At the r²SCAN level, orthorhombic Fe$_{5}$Si (Immm) (elements: metals) shows a minimum site-exchange energy of two unlike atoms of -0.08 eV.
According to r2SCAN+rVV10, tetragonal AgCuCdSiSe$_{4}$ (I$\bar{4}$) (elements: metals) has a minimum site-exchange energy of two unlike atoms of 0.12 eV.
According to r²SCAN, tetragonal Ca$_{2}$TiO$_{4}$ (I4/mmm) has a minimum site-exchange energy of two unlike atoms of 2.56 eV.
At the r²SCAN level, hexagonal SrIn$_{2}$As$_{2}$ (P6$_{3}$/mmc) shows a minimum site-exchange energy of two unlike atoms of 3.03 eV.
At the r²SCAN level, tetragonal ThSnPo (P4/nmm) (elements: metals) shows a minimum site-exchange energy of two unlike atoms of 1.48 eV.
At the r²SCAN level, orthorhombic LaNi$_{2}$Al$_{3}$ (Cmcm) shows a minimum site-exchange energy of two unlike atoms of 1.37 eV.
According to r²SCAN, Co23B6 (Fm-3m) has a minimum site-exchange energy of two unlike atoms of 1.26 eV.
At the r2SCAN+U level, cubic Mn$_{2}$Ge$_{3}$O$_{8}$ (P4$_{3}$32) (elements: metals) shows a minimum site-exchange energy of two unlike atoms of 2.28 eV.
At the r²SCAN level, lenaite (silver iron disulfide) shows a minimum site-exchange energy of two unlike atoms of 1.46 eV.
At the r²SCAN level, D011 nickel trialuminide shows a minimum site-exchange energy of two unlike atoms of 2.29 eV.
At the HSE level, tetragonal Cu$_{9}$SbAs$_{2}$S$_{12}$ (I$\bar{4}$2m) shows a minimum site-exchange energy of two unlike atoms of 0.01 eV.
At the HSE level, orthorhombic Ag$_{2}$CdSiS$_{4}$ (Pmn2$_{1}$) shows a minimum site-exchange energy of two unlike atoms of 0.24 eV.
At the r²SCAN level, rhombohedral Ga$_{6}$Ge$_{5}$ (R$\bar{3}$c) (elements: metals) shows a minimum site-exchange energy of two unlike atoms of 0.37 eV.
At the r²SCAN level, orthorhombic InAlN$_{2}$ (Pna2$_{1}$) shows a minimum site-exchange energy of two unlike atoms of 0.68 eV.
At the r2SCAN+rVV10 level, Ho5BiTe5 (C2/m) shows a minimum site-exchange energy of two unlike atoms of 0.31 eV.
At the r²SCAN level, orthorhombic Mn$_{2}$FeAl (Imm2) shows a minimum site-exchange energy of two unlike atoms of 0.33 eV.
At the r2SCAN+U level, wolframite-type manganese(II) molybdate (elements: metals) shows a minimum site-exchange energy of two unlike atoms of 2.39 eV.
At the r²SCAN level, chalcopyrite copper aluminium disulphide (elements: metals) shows a minimum site-exchange energy of two unlike atoms of 1.47 eV.
According to r2SCAN+rVV10, CaInSb (Cmcm) has a minimum site-exchange energy of two unlike atoms of 1.89 eV.
At the r2SCANh level, NaLaSn (P63/mmc) (elements: metals) shows a minimum site-exchange energy of two unlike atoms of 1.47 eV.
At the r2SCAN+rVV10 level, pilsenite (Bi$_{4}$Te$_{3}$) (R$\bar{3}$m) shows a minimum site-exchange energy of two unlike atoms of 0.04 eV.
According to r2SCAN+rVV10, monoclinic Zn$_{2}$Si$_{2}$As$_{3}$P (C2) has a minimum site-exchange energy of two unlike atoms of 1.17 eV.
According to r²SCAN, YFe2Al (R-3m) (elements: metals) has a minimum site-exchange energy of two unlike atoms of 0.32 eV.
According to r²SCAN, orthorhombic YSi$_{3}$ (Cmcm) has a minimum site-exchange energy of two unlike atoms of 2.29 eV.